Computed values

Calculations on AlFe6Ge (space group P4/mmm, #123) with MACE-MPA-0 (machine-learned potential) yield a Hill-averaged shear modulus GH of 56.56 GPa, an E_VRH of 152.4 GPa, a C11 of 190.8 GPa, a C12 of 151.3 GPa, a C13 of 156.5 GPa and a C33 of 190.6 GPa.

Calculations on NbTi2N3 (space group I4/mmm, #139) with PET-OMAD-S (machine-learned potential) yield a Hill-averaged shear modulus GH of 145.6 GPa, an E_VRH of 367.7 GPa, a C11 of 443.8 GPa, a C12 of 231.9 GPa, a C13 of 99.27 GPa and a C33 of 581.2 GPa.

Calculations on Au2AgAl (space group Cmmm) with PET-OMAD-S (machine-learned potential) yield a Hill-averaged shear modulus GH of 21.41 GPa, an E_VRH of 60.93 GPa, a Poisson's ratio from the Hill-averaged bulk and shear moduli of 0.423, a polycrystalline longitudinal elastic wave velocity vl of 3.461 km/s, a polycrystalline transverse sound velocity of 1.264 km/s and an elastic-constant Debye temperature TD of 168.3 K.

With DFT-HSE06, we obtain for Zn2Ni2Ge (space group P-3m1, #164) a Hill-averaged shear modulus GH of 54.11 GPa, an E_VRH of 142.5 GPa, a C11 of 210.9 GPa, a C12 of 109.4 GPa, a C13 of 78.25 GPa and a C33 of 214.0 GPa.